Simulation summary

Formula & Space group & System & Method & Remark & Formation energy E$_f$ [eV] \\
\hline
Hf4TiS2Se8 & P3m1 & neutral Se vacancy (site 3 of 8), 45-atom cell, from the pure elements & GGA-PBE & doubtful: it includes the strain energy of another functional's geometry & 3.6 \\
ε-InSe & - & neutral H interstitial defect (H$_{\mathrm{i}}$), -2% biaxial (0001) strain, 32-atom supercell, In-rich conditions & revPBE+D3(BJ) & doubtful: it includes the strain energy of another functional's geometry & 1.5 \\
ordered In$_{0.5}$Al$_{0.5}$As$_{0.5}$P$_{0.5}$ & Pmm2 & neutral Li interstitial defect (Li$_{\mathrm{i}}$), 32-atom cell, μ$_i$ = μ$_i$(pure element) & MACE-MPA-0 (machine-learned potential) & - & -0.4 \\
CdBiO2Br & P21/m & neutral Cd interstitial, 30-atom cell, from the pure elements & GGA-PBEsol & - & 1.9 \\
PdTe2 & P-3m1 & neutral O interstitial, 27-atom cell, Te-rich & GGA-PBEsol & - & 0.1 \\
GaP & - & neutral Ga vacancy (V$_{\mathrm{Ga}}$), Ga-rich environment, 32 atoms per supercell & DFT-LDA & doubtful: it includes the strain energy of another functional's geometry & 4.5 \\
zinc-blende MgO & - & neutral O interstitial (O$_{\mathrm{i}}$), O-rich environment, 32 atoms per supercell & PBE+D3(BJ) & doubtful: it includes the strain energy of another functional's geometry & 1.5 \\
GaAlO$_3$ & Cm & neutral O vacancy (V$_{\mathrm{O}}$) (next to 3 Al), 30-atom cell, μ$_i$ = μ$_i$(pure element) & r²SCAN & - & 7.1 \\
theta-Al$_2$O$_3$ & - & neutral O vacancy (V$_{\mathrm{O}}$) (site 2 of 3), O-rich environment, 60 atoms per supercell & SevenNet-0 (machine-learned potential) & - & 6.9 \\
Zr$_5$CuSn$_3$ & P6$_3$/mcm & neutral Sn vacancy (V$_{\mathrm{Sn}}$), 36-atom cell, μ$_i$ = μ$_i$(pure element) & GGA-PBE & - & 3.8 \\
TiMo$_3$S$_8$ & P$\bar{6}$m2 & neutral Mo vacancy (V$_{\mathrm{Mo}}$) (site 1 of 2), 36-atom cell, μ$_i$ = μ$_i$(pure element) & r²SCAN & doubtful: it includes the strain energy of another functional's geometry & 7.1 \\
ordered W$_{0.5}$Mo$_{0.5}$S$_{0.5}$Te$_{1.5}$ & P3m1 & neutral S vacancy (V$_{\mathrm{S}}$), 24-atom cell, μ$_i$ = μ$_i$(pure element) & rVV10 & - & 3.5 \\
WTiC$_2$ & P$\bar{6}$m2 & neutral antisite Ti on the W sublattice (Ti$_{\mathrm{W}}$), 32-atom cell, μ$_i$ = μ$_i$(pure element) & r²SCAN & doubtful & -1.5 \\
ordered In$_{0.5}$Ga$_{0.5}$Te & P4/mmm & neutral Ga vacancy (V$_{\mathrm{Ga}}$), 32-atom cell, μ$_i$ = μ$_i$(pure element) & GGA-PBE & - & 0.5 \\
Ni$_3$Cu$_3$Al$_2$ & P$\bar{4}$m2 & neutral antisite Cu on the Ni sublattice (Cu$_{\mathrm{Ni}}$) (site 1 of 3), 32-atom cell, μ$_i$ = μ$_i$(pure element) & PET-OMat-S (machine-learned potential) & - & 0.4 \\
HInO$_2$ & Pmn2$_1$ & neutral O vacancy (V$_{\mathrm{O}}$) (site 2 of 2), 32-atom cell, μ$_i$ = μ$_i$(pure element) & GGA-PBEsol & - & 4.1 \\